Calculated properties

ScInO3 [R3c] by DFT-PBEsol => lattice constant a 5.402 Å, lattice constant c 14.42 Å, density 5.682 g/cm³, mean distance to the nearest neighbour 2.071 Å, shortest distance between two atoms 2.057 Å